formula & symmetry & theory & remark & ΔHf [eV per atom] \\
\hline
TiCoGe & P-62m, no. 189 & AM05 & doubtful: it includes the strain energy of another functional's geometry & -0.64 \\